Relaxed structures from a DFT study of the gas-phase ligand exchange SnH(CH3)3 + AlH3 → SnH2(CH3)2 + AlH2(CH3)

They can include metastable forms and fragments. Learned potentials proposed many of the starting structures.

The products' complex (1 Al, 3 C, 13 H and 1 Sn atoms, singlet), relaxed in ωB97X-D3(BJ):
18
pbc="F F F"
Sn -0.712 -0.54 1.143
C -2.375 0.747 0.896
H -2.041 1.792 0.941
H -2.83 0.568 -0.088
H -3.125 0.562 1.678
C 1.859 -0.601 -2.343
H 1.78 -1.623 -2.747
H 2.601 -0.617 -1.527
H 2.28 0.032 -3.145
C 1.001 0.271 2.088
H 1.215 1.263 1.67
H 1.868 -0.384 1.921
H 0.83 0.358 3.171
H -1.17 -2.018 1.88
Al 0.131 0.104 -1.749
H -0.229 -1.175 -0.438
H 0.131 1.376 -0.767
H -1.212 -0.113 -2.583

The reactants' complex (1 Al, 3 C, 13 H and 1 Sn atoms, singlet), relaxed in ωB97X-D3(BJ):
18
pbc="F F F"
Sn 0.159 0.193 -0.342
C -1.723 0.628 -1.211
H -2.025 1.656 -0.966
H -1.661 0.531 -2.305
H -2.48 -0.069 -0.828
C 0.774 -1.832 -0.413
H -0.096 -2.494 -0.314
H 1.469 -2.037 0.413
H 1.284 -2.035 -1.366
C 1.681 1.504 -1.047
H 1.385 2.553 -0.904
H 1.854 1.332 -2.12
H 2.622 1.325 -0.508
H 0.087 0.716 1.36
Al -0.756 -0.393 2.552
H -1.431 0.768 3.405
H -1.675 -1.184 1.504
H 0.53 -1.163 3.093
